DFT results

A S_O-Cu_i pair in α-quartz SiO2 (net charge +1 e) was studied in r2SCAN meta-GGA, where its Q_O (Bader, single atom at r = 3.2 Å from the defect centre) equals -1.62 e, its Q_O (Bader, single atom at r = 3.3 Å from the defect centre) equals -1.62 e, its Q_O (Bader, single atom at r = 3.5 Å from the defect centre) equals -1.63 e, its Q_Si (Bader, single atom at r = 3.5 Å from the defect centre) equals 3.25 e, its Q_O (Bader, single atom at r = 3.6 Å from the defect centre) equals -1.62 e and its Q_O (Bader, single atom at r = 3.7 Å from the defect centre) equals -1.63 e.

Within transition-state theory on r²SCAN+rVV10, hexamethyldisilazane adsorbed on bare (0001) face of ruthenium (1.01 nm² surface unit cell, gas-phase pressure of 10 Pa) is found to have a base-10 logarithm of the equilibrium fractional coverage of the intact adsorbate at 250 °C, without reactions of -3.3.

Within r²SCAN-D4/SMD//B3LYP-D4, the water-induced splitting of the Si–N linkage of Si(OH)2F-NHSiH3 (a molecular model of silicon nitride) in aqueous media (+3 explicit H2O, pure H2O, associative) (remark: this method missed its lab check) is found to have a ΔG‡ of TS4 (Si–N bond scission) measured from the separated reactants at 25 °C of 6.6 kJ mol⁻¹ and a free energy of the product complex with respect to the isolated reactants at 25 °C of -28.9 kJ mol⁻¹.

Within HSE06 on r²SCAN+rVV10 geometries, an unsupported 7-cation-layer slab model of the (100) surface of cubic fluorite CeO2 (Fm-3m) (pristine surface) (remark: not checked against measurements; the k-mesh can miss a band edge) is found to have an average bulk-based EA of the two surfaces of 4.80 eV.